DFT results

[rev-vdW-DF2] SiCl4(ads) → SiCl3(ads) + Cl(ads) on C54 TiSi2(111) (Si termination, CH3 precoverage 8.8 nm⁻²), lateral cell area: 1.36 nm² (remark: the surface itself rearranges; may include a further rebuilding of the surface; the barrier may be too low, as DFT didn't follow the whole path): stretched Cl-Si bond length in the TS geometry (bond breaking) = 3.02 Å, rigid-slab imaginary frequency at the first-order saddle point, given as a positive number = 20 cm-1, transition-state net Bader charge of the adsorbate = -0.91 e, ZPE difference between transition state and initial state = -0.05 eV